{"compound": "Br3 Li1 Pb1", "space_group": "Pnma", "system": "gap: HSE06, wavelength: 589, thickness: 500", "method": "an independent-particle absorption spectrum with spin-orbit coupling (PBE, with HSE06's shift)", "Abbe number including spin–orbit coupling": 12.6}